{"formula": "Ca3Zn2Ga", "sg": "P-3m1, #164", "xc": "GGA-PBEsol", "formation energy per atom [eV per atom]": -0.30}
{"formula": "CaLa2RhS4O2", "sg": "P-1", "xc": "SevenNet-0 (machine-learned potential)", "formation energy per atom [eV per atom]": -1.83}
{"formula": "Ca4AgCuN2", "sg": "Amm2, #38", "xc": "N12", "remark": "doubtful: it includes the strain energy of another functional's geometry", "formation energy per atom [eV per atom]": -0.37}
{"formula": "CuHfNS", "sg": "R-3m", "xc": "DFT-LDA", "remark": "doubtful: it includes the strain energy of another functional's geometry", "formation energy per atom [eV per atom]": -1.34}
{"formula": "BaAuIn2Ge", "sg": "I4mm, #107", "xc": "r2SCAN+SOC", "formation energy per atom [eV per atom]": -0.61}
{"formula": "Y4Po3Te", "sg": "Pm-3m, #221", "xc": "HSE06 hybrid DFT", "formation energy per atom [eV per atom]": -1.23}
{"formula": "Na2PtS2", "sg": "Immm, #71", "xc": "HSE06 hybrid DFT", "remark": "doubtful: it includes the strain energy of another functional's geometry", "formation energy per atom [eV per atom]": -0.99}
{"formula": "Ti8Si2CN3", "sg": "Cm, #8", "xc": "PET-OMAD-S (machine-learned potential)", "formation energy per atom [eV per atom]": -1.34}
{"formula": "lithium hexafluoroantimonate", "sg": "R-3, #148", "xc": "PET-MAD-S 1.6+D3(BJ) (machine-learned potential)", "formation energy per atom [eV per atom]": -2.76}
{"formula": "ordered LaSe0.8S0.2", "sg": "I4/mmm, #139", "xc": "mBEEF", "remark": "doubtful: it includes the strain energy of another functional's geometry", "formation energy per atom [eV per atom]": -2.14}
{"formula": "CsNa2Bi", "sg": "Fm-3m", "xc": "GGA-PBEsol", "formation energy per atom [eV per atom]": -0.37}
{"formula": "Ag3Zn6GaB2O12", "sg": "I222, #23", "xc": "GGA-PBEsol", "formation energy per atom [eV per atom]": -1.45}
{"formula": "Cu2Ge3O8", "sg": "C2/m, #12", "xc": "r2SCAN+D3(BJ)", "remark": "not the ground state; doubtful: it includes the strain energy of another functional's geometry", "formation energy per atom [eV per atom]": -1.44}
{"formula": "SrCa2Ni9", "sg": "R-3m, #166", "xc": "SevenNet-l3i5 (machine-learned potential)", "formation energy per atom [eV per atom]": -0.14}
{"formula": "M-yttrium niobate", "xc": "DFT-LDA", "remark": "doubtful: it includes the strain energy of another functional's geometry", "formation energy per atom [eV per atom]": -3.56}
{"formula": "LiBa2AlS4", "sg": "P21/m, #11", "xc": "GGA-PBEsol", "formation energy per atom [eV per atom]": -1.77}